Calculated properties

Formula & Case & Method & Remark & Reaction energy (electronic) [eV] & Thermodynamic driving force as ΔG of reaction at 200 °C, each gas at 1 bar [eV] & Thermodynamic driving force as ΔG of reaction at 300 °C, each gas at 1 bar [eV] & Thermodynamic driving force as ΔG of reaction at 400 °C, each gas at 1 bar [eV] \\
\hline
the reaction Cu(acac)2(g) + HCOOH(g) → Cu(s) + Hacac(g) + CH3C(CH2)OH(g) + CH2CO(g) + CO2(g) & Hacac: acetylacetone (enol), acac: acetylacetonate & optB88-vdW//rev-vdW-DF2 & this method missed its lab check, putting depositions too far uphill & 0.76 & -0.92 & -1.24 & -1.55 \\
reaction Ru(acac)3(g) + 7/3 BH3(g) → Ru(s) + 7/3 BH2OC(CH3)(CHC(CH3)(O))(g) + 4/3 C2H4(g) + 2/3 CO2(g) + 5/6 H2(g) & acac: acetylacetonate & RPBE//rev-vdW-DF2 & this method missed its lab check, putting depositions too far uphill & -4.56 & -5.83 & -6.09 & -6.35 \\